DFT results

## fluorite CdF<sub>2</sub> (Fm-3m), at 12 GPa
r2SCAN results
a: 5.252 angstrom
mass per unit volume: 6.895 g/cm3
mean nearest-neighbor separation: 2.274 angstrom
shortest Cd–neighbor distance in the first coordination shell: 2.274 angstrom
maximum first-shell Cd–neighbour separation r<sub>max</sub>: 2.274 angstrom
ΔV/V<sub>0</sub>: -8.170 %
experiment: CdF2 (Fm-3m) at ambient pressure: density = 6.33 g/cm³ (298 K); CdF2 (fluorite, Fm-3m) at ambient pressure: a = 5.4 Å (298 K)